Q: What does r2SCAN give for amorphous Al64Ca27Si9 oxide (remark: a learned potential made the glass)?
A: The static dielectric constant is 8.57.

Q: What does r2SCAN give for Zr₀.₃₉Al₀.₃₁Hf₀.₃O₁.₈₄₅ glass (remark: a learned potential made the glass)?
A: The static dielectric constant is 17.8.

Task: estimate the r2SCAN result for Ge₃₁S₁₉Se₅₀ glass (remark: a learned potential made the glass).
Answer: static dielectric constant 6.99

Q: What does r2SCAN give for Hf₀.₈₁Al₀.₀₈Te₀.₁₁O₁.₉₆ glass (remark: a learned potential made the glass)?
A: The static dielectric constant is 19.1.

Task: estimate the r2SCAN result for Zr₀.₅₄Ta₀.₂₇Ti₀.₁₉O₂.₁₃₅ glass (remark: a learned potential made the glass).
Answer: static dielectric constant 21.3

Q: What does r2SCAN give for La₀.₃₈Hf₀.₂₇Al₀.₂Ti₀.₁₅O₁.₇₁ glass (remark: a learned potential made the glass)?
A: The static dielectric constant is 22.6.

Q: What does r2SCAN give for As₂₂Ge₂₇S₂₄Se₂₇ glass (remark: a learned potential made the glass)?
A: The static dielectric constant is 10.8.

Task: estimate the r2SCAN result for Si₀.₉₅Mg₀.₀₅O₁.₉₅ glass (remark: a learned potential made the glass).
Answer: static dielectric constant 4.02

Task: estimate the r2SCAN result for Hf₀.₅₁Ti₀.₂₇Si₀.₂₂O₂ glass (remark: a learned potential made the glass).
Answer: static dielectric constant 16.6

Task: estimate the r2SCAN result for Si₀.₂₉Ga₀.₂₈In₀.₂₂Al₀.₂₁O₁.₆₄₅ glass (remark: a learned potential made the glass).
Answer: static dielectric constant 9.71

Q: What does r2SCAN give for Ga₀.₇₂Mg₀.₁₈Sn₀.₁O₁.₄₆ glass (remark: a learned potential made the glass)?
A: The static dielectric constant is 11.5.

Q: What does r2SCAN give for Al₀.₆₄Sr₀.₃₆OxNy glass (N/(N+O) = 0.21) (remark: a learned potential made the glass)?
A: The static dielectric constant is 10.5.

Q: What does r2SCAN give for Ta₀.₉₁Zn₀.₀₉O₂.₃₆₅ glass (remark: a learned potential made the glass)?
A: The static dielectric constant is 20.0.

Task: estimate the r2SCAN result for Zr₀.₅₈La₀.₄₂OxNy glass (N/(N+O) = 0.42) (remark: a learned potential made the glass).
Answer: static dielectric constant 27.3

Task: estimate the r2SCAN result for Y₀.₈₂Zr₀.₁₁Mg₀.₀₇O₁.₅₂ glass (remark: a learned potential made the glass).
Answer: static dielectric constant 19.2

Q: What does r2SCAN give for amorphous Sb34As20Te46 (remark: a learned potential made the glass)?
A: The static dielectric constant is 37.5.

Q: What does r2SCAN give for Ge₀.₆₄W₀.₂₁Ti₀.₀₉Bi₀.₀₆O₂.₁₈ glass (remark: a learned potential made the glass)?
A: The static dielectric constant is 7.53.

Q: What does r2SCAN give for In₀.₄₈Sn₀.₂₅Ga₀.₁₈Al₀.₀₉O₁.₆₂₅ glass (remark: a learned potential made the glass)?
A: The static dielectric constant is 14.1.

Q: What does r2SCAN give for Zn₀.₅Hf₀.₃Ga₀.₂O₁.₄ glass (remark: a learned potential made the glass)?
A: The static dielectric constant is 14.3.

Task: estimate the r2SCAN result for La₀.₈₈Sr₀.₁₂O₁.₄₄ glass (remark: a learned potential made the glass).
Answer: static dielectric constant 24.0

Task: estimate the r2SCAN result for In₀.₅₉Si₀.₂₂Sn₀.₁₉O₁.₇₀₅ glass (remark: a learned potential made the glass).
Answer: static dielectric constant 14.3

Task: estimate the r2SCAN result for Sn₀.₆₄Si₀.₂₁Zn₀.₁₅O₁.₈₅ glass (remark: a learned potential made the glass).
Answer: static dielectric constant 12.3

Task: estimate the r2SCAN result for Al₀.₅₃Si₀.₄₇O₁.₇₃₅ glass (remark: a learned potential made the glass).
Answer: static dielectric constant 6.16

Q: What does r2SCAN give for amorphous In55Ga25Si20 oxide (remark: a learned potential made the glass)?
A: The static dielectric constant is 12.3.